Calculated properties

When indium phosphide (1 1 0) (18.7 Å film) is calculated with r2SCAN+SOC (remark: doubtful: it includes the strain energy of another functional's geometry), the γ_surf is 0.73 J/m². As measured, the (110) surface of InP (F-43m) has a surface energy of 0.86 J/m² (single crystal, (110) face, indentation bend fracture).
We ran optB86b-vdW on the (110) surface of TaCoCuAl in F-43m (8.4 Å film) (remark: doubtful: it includes the strain energy of another functional's geometry) and found that its γ_surf is 2.34 J/m².
We ran r2SCAN on Ag3Cu2 (1 1 0) in I4/mmm (5.9 Å film) and found that its γ_surf is 1.18 J/m².
We ran GAM on the (100) surface of LaRhGeO in P4/nmm (4.1 Å film) (remark: doubtful: it includes the strain energy of another functional's geometry) and found that its γ_surf is 0.90 J/m².
We ran SevenNet-l3i5 (machine-learned potential) on LaIrRhSb2 (1 0 0) in P4/nmm (9.1 Å film) and found that its γ_surf is 0.66 J/m².
When the (11-20) surface of CePdSb in P63/mmc (4.6 Å film) is calculated with PET-OMat-S (machine-learned potential), the γ_surf is 0.69 J/m².
When beta-sodium azide (11-20) (10.9 Å film) is calculated with HSE06, the γ_surf is 0.20 J/m².
When LaHg2 (11-20) in P6/mmm (10.0 Å film) is calculated with r2SCAN, the γ_surf is 0.92 J/m².
We ran BEEF-vdW on MgScGa (0 0 1) in Pnma (16.6 Å film) (remark: doubtful: it includes the strain energy of another functional's geometry) and found that its γ_surf is 1.23 J/m².
We ran BEEF-vdW on In3Ga2AsSb4 (1 0 0) in Imm2 (4.4 Å film) (remark: doubtful: it includes the strain energy of another functional's geometry) and found that its γ_surf is 0.36 J/m².
When Ti2Pt2In (1 0 0) in P4/mbm (3.7 Å film) is calculated with r2SCAN+SOC, the γ_surf is 1.86 J/m².
We ran PBEsol on the (10-10) surface of TiNi2Si6 in P-3m1 (6.4 Å film) and found that its γ_surf is 1.68 J/m².